According to harmonic transition-state theory on optB88-vdW//rev-vdW-DF2, the reaction SiHCl3* → SiHCl2* + Cl* on Si-terminated C54-TiSi2(111) (remark: the same calculation in rev-vdW-DF2 missed its lab check on barriers; an adsorbed state has a lower form, perhaps behind a barrier; a pose with a barely broken bond is lower; a lower path, on which other bonds change too, may exist) has a log10 of the rate constant of the forward reaction in s⁻¹ at 200 °C of 4.8, a log10 of the rate constant of the forward reaction in s⁻¹ at 300 °C of 6.1 and a log10 of the rate constant of the forward reaction in s⁻¹ at 400 °C of 6.9.

At the ωB97M(2)//PBE0-D3(BJ) level, the gas-phase reaction BiH2Ph → BiH + C6H6 (remark: not checked against measurements; spin-orbit coupling is treated only roughly) shows a reaction enthalpy ΔH_r at T = 298 K of -21.4 kJ/mol.

At the transition-state theory on HSE06-D3(BJ)//r2SCAN+rVV10 level, the reaction O-[C3H9Si]* + Hf(NO3)4 → O-Hf(NO3)3* + [C3H9Si]NO3 at a full inhibitor layer of (dimethylamino)trimethylsilane (bound by SiMe3(NMe2) + H* → SiC3H9* + C2H7N; 2.8 per nm²) on amorphous SiO₂ with 4.1 OH per 100 Å² of surface (A = 1.45 nm², P = 10 Pa) (remark: not checked against measurements; one patch of a glass that a learned potential made; the slab has a lower form; with estimated vibrations) shows a log10 of the site-normalised net rate (s⁻¹) at 150 °C, parallel reactions not considered of -23.4, a log10 of the site-normalised net rate (s⁻¹) at 250 °C, parallel reactions not considered of -19.4 and a log10 of the site-normalised net rate (s⁻¹) at 350 °C, parallel reactions not considered of -16.7.

According to harmonic transition-state theory on optB88-vdW//rev-vdW-DF2, cleavage of chlorine from surface-bound SiCl₄, with SiCl₃ and Cl both staying adsorbed, on tetragonal WSi₂(112) terminated by silicon (remark: the same calculation in rev-vdW-DF2 missed its lab check on barriers; the saddle is mainly another motion than the bond's breaking) has a log10 of the rate constant of the forward reaction in s⁻¹ at 200 °C of 7.7, a log10 of the rate constant of the forward reaction in s⁻¹ at 300 °C of 8.5, a log10 of the rate constant of the forward reaction in s⁻¹ at 400 °C of 9.1, a common logarithm of the rate constant of the back reaction in s⁻¹ per site, at 300 °C and unit coverages of -4.9 and a log10 of the reaction probability per incident gas molecule at 300 °C of -3.0.

At the ωB97M-V/C-PCM//B3LYP-D4 level, the aqueous cleavage of the Zr-O bond of Zr(OH)3-OZr(OH)3 (a cluster model of ZrO2) by HO2⁻ (keeping its O-O bond) (3 further explicit waters, etchant at 1 mol/L, a path on which the metal first binds the new group) (remark: this method missed its lab check; includes the metal's uptake of water; the metal may hold too few waters; forms with a further bridge, which can be much lower, were left out) shows a ΔG‡ of TS4 measured from the separated reactants at 25 °C (step with 2 H transfers) of -129.5 kJ/mol, a Gibbs energy of the fourth intermediate relative to the separated reactants (with the bond whole and a new group other than water on the metal, 25 °C) of -185.0 kJ/mol, a G_rel of the 5th TS (Zr-O bond scission, T = 25 °C, referenced to separated reactants) of -129.2 kJ/mol and a Gibbs free energy change from the separated reactants to the product complex at 25 °C of -122.9 kJ/mol.

At the HSE06-D3(BJ)//r2SCAN+rVV10 level, the reaction O-H* + Hf(MeCp)2Me(OMe) → O-Hf(MeCp)2(OMe)* + CH4 (Hf(MeCp)2Me(OMe) = methoxo(methyl)bis(methylcyclopentadienyl)hafnium) on amorphous TiO₂ with 4.1 OH per 100 Å² of surface (A = 1.46 nm² per cell) (remark: r2SCAN+rVV10 missed its lab check on barriers; one patch of a glass that a learned potential made) shows a barrier height measured from the adsorbed state of 0.47 eV and a transition-state energy relative to the separated reactants of -1.32 eV.

According to r2SCAN+rVV10, layered hexagonal (held flat) AlN with Yb on 8.33% of the cation sites (stress-free, one quasi-random Al44Yb4N48 cell) (remark: not checked against measurements) has an a-axis length of 3.343 angstrom and a unit-cell edge c of 4.221 angstrom.

At the HSE06 level, the vacancy-Si pair (VP–SiGa) in zinc-blende GaP (lowest formation energy configuration for each q) (remark: not checked against measurements) shows a lowest principal elastic dipole moment at charge 0 (positive sign: defect expands the lattice) of -18.4 eV, an intermediate principal elastic dipole component, charge 0 (sign convention: positive = expansive) of -7.9 eV and a P_1 in the 0 charge state (elastic dipole principal values ordered P_1 ≥ P_2 ≥ P_3, positive for dilatation of the crystal) of 1.8 eV.

According to PBE0-D3(BJ)/SMD//B3LYP-D4, the aqueous oxidation of the Si-H bond of SiH(GeH3)F-H (a cluster model of SiGe) by H2O2 (3 further explicit waters, etchant at 1 mol/L, multistep oxidation) (remark: this method missed its lab check) has a ΔG‡ at 25 °C (maximum rise in G from the reactants or any prior minimum) of 90.8 kJ/mol and a base-10 logarithm of the per-bond Eyring rate in s⁻¹ at 25 °C and an etchant concentration of 1 mol L⁻¹ of -3.1.

According to scalar-relativistic r2SCAN, the germanium–iridium neutral-atom pair in isolation (spin treatment: unrestricted, state: lowest found) has a difference between the numbers of majority- and minority-spin electrons at 1.4 Å of 1, a difference between the numbers of majority- and minority-spin electrons at 1.5 Å of 1, a difference between the numbers of majority- and minority-spin electrons at 1.6 Å of 1, a difference between the numbers of majority- and minority-spin electrons at 1.8 Å of 1 and a difference between the numbers of majority- and minority-spin electrons at 2 Å of 1.

At the r2SCAN+rVV10 level, tetragonal (P42/nmc) Hf0.75Zr0.25O2 with Sr on 3.12% of the cation sites and compensating vacancies on 1.56% of the O sites (stress-free, one quasi-random Hf23Zr8SrO63 cell) (remark: not checked against measurements; the tetragonal cell is distorted, and is tetragonal only on average) shows a bulk modulus K (VRH) of 220 GPa and a shear modulus (Voigt–Reuss–Hill average) of 89 GPa.

According to ωB97M-V//PBE0-D3(BJ), the gas-phase reaction Al(C2H5)Br2 → AlHBr2 + C2H4 (remark: this method missed its lab check) has a reaction enthalpy Δ_rH at T = 298 K of 130.9 kJ/mol.

At the LDA level, perovskite CaTiO3 with 1 Ti for Ca and 1 Ca vacancy in 8 formula units (lowest arrangement found, stress-free, space group Pmm2, pseudocubic axes a ≤ b ≤ c) (remark: not checked against measurements) shows a unit-cell dimension a of 3.712 angstrom, a unit-cell dimension b of 3.735 angstrom, a cell parameter along the c axis of 3.807 angstrom, a volume per formula unit of 52.77 Å³ and an average bond angle at the anions bridging octahedra of 149.4 °.

According to RPBE + harmonic transition-state theory on rescaled r2SCAN geometries and vibrations, one chlorine atom introduced into the amorphous TaN structure (without quantum tunnelling, averaged across cells) (remark: not checked against measurements; an unconverged hop may be higher; a most stable site has a host atom moved to another place, and a lower one may have been missed; the glass itself settled at a site, which makes this unsure; the glass itself settled at a saddle, which makes this unsure; mostly host atoms move at a saddle, so the prefactor is poor; leaves out a cell with no converged saddle; for H in metallic glasses such barriers are mostly above the measured ones; a learned potential made the glass; may be off by several orders of magnitude) has a decimal logarithm of diffusivity D in m²·s⁻¹ at T = 25 °C of -79.2, a decimal logarithm of diffusivity D in m²·s⁻¹ at T = 100 °C of -64.7 and a decimal logarithm of diffusivity D in m²·s⁻¹ at T = 400 °C of -38.9.

At the HISS level, the N dopant at the O site of amorphous In-Ga-O with cation ratio In:Ga = 1:2 (at an O site originally bonded to Ga at 1.79 Å, Ga at 1.83 Å) (remark: a learned potential made the glass; not checked against measurements, and a related check on crystals missed; a single hole may be bound too weakly; one site in one model) shows a (0/+) defect level below the bottom of the conduction band of 1.08 eV, a (-/0) defect level below the bottom of the conduction band of 1.31 eV, a (0/+) defect level above the top of the valence band of 2.92 eV and a (-/0) defect level above the top of the valence band of 2.69 eV.

According to r2SCAN+rVV10, (Si, Sn)-codoped t-HfO₂ (P42/nmc) with dopants on 3.12% and 3.12% of cation sites, respectively (fully relaxed, single Hf₃₀SiSnO₆₄ SQS) (remark: not checked against measurements; the tetragonal cell is distorted, and is tetragonal only on average) has a bulk modulus K (VRH) of 214 GPa and a shear modulus (Voigt–Reuss–Hill average) of 77 GPa.

According to r2SCAN + Boltzmann transport, 0.25 ML Ir/fcc Ir(111) with random lattice-site occupation (sample-averaged (N = 2), 102 Å² surface area per cell) (remark: this method missed its lab check) has a 1 − p, with p the Fuchs specularity parameter (0 for specular reflection) of 0.832 and a thickness-normalized surface resistivity contribution, Δρ·t per surface, thick film of 4.88 μΩ cm nm.

According to HSE06 on r2SCAN geometries, a Zn atom (bonded to 3 O; to 4 O without the defect; 1.76 Å from the defect) at an O vacancy (charge 0; the missing O was bonded to 1 In and 3 Zn; nearest metals Zn at 1.7 Å, Zn at 1.8 Å, In at 2.0 Å, Zn at 2.4 Å and In at 3.3 Å) in a-In-Zn-O (cation ratio In:Zn = 1:3) (remark: such values missed their lab check; a learned potential made the glass) has a ⁶⁷Zn quadrupolar coupling constant C_Q of 12.8 MHz.

According to ωB97M(2)//PBE0-D3(BJ), the gas-phase reaction Ga(OtBu) → Ga(OH) + Me2C=CH2 (remark: not checked against measurements) has a ΔH‡ (298 K), one step of 254.3 kJ/mol.

According to scalar-relativistic LDA, the calcium–cobalt neutral-atom pair in isolation (lowest-lying state found, measured from the free-atom dissociation limit) (remark: not checked against measurements) has an interaction energy at a separation of 1.8 Å of -2.178 eV and an interaction energy at a separation of 2 Å of -2.612 eV.

At the PBEsol ΔSCF on r2SCAN+rVV10 geometries level, an O atom (bonded to 3 Ru of the surface) of adsorbed atomic O on Ru(0001) with 1 ML of H in fcc sites (coverage 0.99 × 10¹⁴ cm⁻²) (remark: not checked against measurements; at best metastable, as a reacted form is lower; a bond of the surface opens) shows an O 1s binding energy shift relative to O bonded to 2 H in gas-phase H₂O, with the work function of the adsorbate-free surface added of -4.54 eV.

According to transition-state theory with Eckart tunneling on CCSD(T)//ωB97X-D3(BJ) (ωB97X-V for some structures), the gas-phase addition of CH₃OH to MoOCl₄ to form Mo(CH₃O)(OH)Cl₄ (remark: not checked against measurements; may be far slower at low pressure; its basis overbinds saddles with such heavy atoms, so the barrier is probably too low) has a log10(k_∞/cm³ molecule⁻¹ s⁻¹) at 100 °C of -28.1, a log10(k_∞/cm³ molecule⁻¹ s⁻¹) at 200 °C of -25.3, a log10(k_∞/cm³ molecule⁻¹ s⁻¹) at 300 °C of -23.4 and a log10(k_∞/cm³ molecule⁻¹ s⁻¹) at 400 °C of -22.0.

At the ωB97X-D3(BJ) level, gaseous PH2(NEt2) (name: (diethylamino)phosphine) shows a minimum center–ligand bond length r(P–H) of 1.418 angstrom, a maximum centre-to-ligand P–H distance of 1.432 angstrom, a P–N distance of 1.699 angstrom, a hydrogen–phosphorus–hydrogen angle of 93 °, a H-P-N bond angle (min.) of 100 ° and a largest H–P–N bond angle of 102 °.

At the optB88-vdW//r2SCAN+rVV10 level, the reaction Hf(NMe2)4 → Hf(NMe2)3* + NMe2* (Hf(NMe2)4 = tetrakis(dimethylamido)hafnium) at a full inhibitor layer of ethanol (bound by EtOH → C2H5O* + ½ H2; 6.7 per nm²), less one molecule per cell, on bare (110) face of tungsten (A = 1.48 nm² per cell) (remark: not checked against measurements; from a constrained structure, not a true saddle; the reference layer relaxed to a lower form) shows a transition-state energy relative to the separated reactants of 2.26 eV and a change in transition-state energy on inhibition, inhibited minus uninhibited, most favourable site on each surface of 5.22 eV.